Simulation summary

Task: estimate the LDA result for Ir2PdSi2 (space group P4/mbm) (using the Co2PdSi2 cell parameters).
Answer: electronic density of states near the Fermi level (within about 0.2 eV) 0.268 states/eV per atom

Task: estimate the PBEsol result for NiAs-type AlAs (space group P63/mmc) (-1% uniaxial strain along [0001]).
Answer: electronic density of states near the Fermi level (within about 0.2 eV) 0.188 states/eV per atom, avg. Fermi velocity vF 7.044 10⁵ m/s, energy relative to the unstrained structure 0.439 meV atom⁻¹ and applied uniaxial stress (σ > 0 for tension) -0.863 GPa

Q: What does PBEsol give for La4CSeS2 (space group P2/m)?
A: The electronic density of states near the Fermi level (within about 0.2 eV) is 0.357 states/eV per atom, the arithmetic mean of the Voigt and Reuss shear moduli is 46.64 GPa, the Young's modulus (Voigt–Reuss–Hill average) is 118.7 GPa, the Poisson's ratio (Hill) is 0.272, the polycrystalline longitudinal sound velocity is 4.961 km/s and the polycrystalline shear wave velocity is 2.775 km/s.

Q: What does r2SCAN give for LuRu2P2 (space group I4/mmm)?
A: The electronic density of states near the Fermi level (within about 0.2 eV) is 0.345 states/eV per atom, the arithmetic mean of the Voigt and Reuss shear moduli is 108.7 GPa, the Young's modulus (Voigt–Reuss–Hill average) is 273.6 GPa, the second-order elastic constant C11 is 345.5 GPa, the second-order elastic constant C12 is 135.1 GPa and the second-order elastic constant C13 is 109.7 GPa.